DFT results

[DFT (LDA)] Co3AgCu3 in R3m, (11-20) surface, 3.8 Å film: total magnetic moment per atom = 0.77 μB/atom
[DFT-HSE06] Ca2NI in P63/mmc, neutral I vacancy, 32-atom cell (remark: doubtful: the run may have ended in a false, metastable or unconverged electronic or spin state): calculated largest gap near EF = 1.589 eV, calculated E_gap (HOMO-LUMO) = 0.000 eV, total spin magnetic moment of the cell = 0.500 Bohr magnetons, highest spin moment of any atom = 0.009 Bohr magnetons